{"formula": "Zr2Ti3MoC6", "sg": "P4/mmm", "xc": "PET-MAD-S 1.6 (machine-learned potential)", "bulk modulus [GPa]": 235}
{"formula": "BaPbTe2", "sg": "R3m", "xc": "PBEsol", "elastic constant C13 [GPa]": 27.66, "elastic constant C33 [GPa]": 66.24, "elastic constant C44 [GPa]": 26.26, "Poisson's ratio (Hill average)": 0.295, "longitudinal speed of sound in a polycrystal [km/s]": 3.009, "transverse speed of sound in a polycrystal [km/s]": 1.623}
{"formula": "Pt3Ni2Au", "sg": "P4/mmm", "case": "at 7.5 GPa", "xc": "HSE06", "remark": "doubtful", "lowest optical phonon at the zone centre (negative if imaginary) [cm⁻¹]": -302.1}
{"formula": "MgLu2HfO6", "sg": "R3", "xc": "r²SCAN", "static permittivity": 14.3}
{"formula": "ordered Hg0.5Zn0.5Te", "sg": "P-4m2", "xc": "PBEsol", "volume [Å³ per atom]": 31.1}
{"formula": "Zr3VCo2", "sg": "Fmm2", "xc": "HSE06", "density of states within about 0.4 eV of the Fermi level [states/eV per atom]": 0.783, "highest zone-centre vibration of the computed cell [cm⁻¹]": 226.5}
{"formula": "ScSi2NbO8", "sg": "I-4m2", "xc": "PBEsol", "elastic constant C13 [GPa]": 151.6, "elastic constant C33 [GPa]": 474.9, "elastic constant C44 [GPa]": 106.7, "Poisson's ratio (Hill average)": 0.295, "longitudinal speed of sound in a polycrystal [km/s]": 9.250, "transverse speed of sound in a polycrystal [km/s]": 4.986}
{"formula": "Pb4SnTe5", "sg": "I4/mmm", "xc": "MACE-MPA-0 (machine-learned potential)", "volume [Å³ per atom]": 34.9}
{"formula": "Rh6CuNiAl4", "sg": "I4/mmm", "case": "-2.25% biaxial strain in the (100) plane, other dimensions held", "xc": "PET-OMat-S (machine-learned potential)", "remark": "without LO-TO splitting", "top optical phonon [cm⁻¹]": 386}
{"formula": "ordered Sc0.5In0.5N", "sg": "P3m1", "case": "-4.5% uniaxial strain along [1-100]", "xc": "MS-B86bl", "volume [Å³ per atom]": 15.2}
{"formula": "CsVOBrCl3", "sg": "P1", "case": "+2% biaxial strain in the (100) plane, other dimensions held", "xc": "r2SCAN+D3(BJ)", "calculated band gap [eV]": 1.21}
{"formula": "MgScV2N", "sg": "P4/mmm", "xc": "PET-MAD-S 1.6 (machine-learned potential)", "energy of formation [eV per atom]": -0.54}
{"formula": "LaCuAs2", "sg": "R-3m", "xc": "LDA", "density of states within about 0.2 eV of the Fermi level [states/eV per atom]": 0.507}
{"formula": "La2AgMg", "sg": "Amm2", "case": "on the lattice of Sr2AgMg", "xc": "PBEsol", "density of states within about 0.2 eV of the Fermi level [states/eV per atom]": 1.845, "mean Fermi velocity [10⁵ m/s]": 1.695}
{"formula": "Cs2HgSnTe4", "sg": "I-42m", "xc": "PBEsol", "bulk modulus [GPa]": 16}
{"formula": "Ti2Li", "sg": "I4/mmm", "xc": "rVV10", "density of states within about 0.2 eV of the Fermi level [states/eV per atom]": 0.876, "mean Fermi velocity [10⁵ m/s]": 2.813}
{"formula": "SrMg3SnN4", "sg": "Cm", "case": "+2.25% biaxial strain in the (001) plane", "xc": "PBEsol", "lowest optical phonon at the zone centre (negative if imaginary) [cm⁻¹]": 58.95}
{"formula": "MgPb4Te2S2Se", "sg": "C2/m", "xc": "r²SCAN", "mean electron mass [electron masses]": 0.22}
{"formula": "Ag2ZnPbTe4", "sg": "I-42m", "xc": "r²SCAN", "remark": "without LO-TO splitting", "top optical phonon [cm⁻¹]": 177}
{"formula": "ordered Sc0.25In0.25Al0.5N", "sg": "Cm", "xc": "PBEsol", "mean electronic relative permittivity": 7.404, "long-wavelength refractive index (mean over directions)": 2.721, "lowest optical phonon at the zone centre (negative if imaginary) [cm⁻¹]": 134.3}
{"formula": "Y2BiSbS6", "sg": "Pm", "xc": "r²SCAN", "lattice constant a [Å]": 7.550, "lattice constant b [Å]": 4.061, "lattice constant c [Å]": 7.781, "density [g/cm³]": 4.887, "mean distance to the nearest neighbour [Å]": 2.651, "β of the conventional cell [°]": 93.34}
{"formula": "HfSnPtSe6", "sg": "R3", "case": "+2.4% biaxial strain in the (0001) plane", "xc": "HSE06+D3(BJ)", "remark": "without LO-TO splitting", "top optical phonon [cm⁻¹]": 232}
{"formula": "TaSnS3Te", "sg": "P3m1", "xc": "rev-vdW-DF2", "density of states within about 0.2 eV of the Fermi level [states/eV per atom]": 0.678}
{"formula": "HfW3B4", "sg": "Pmm2", "xc": "HSE06", "calculated band gap [eV]": 0.00}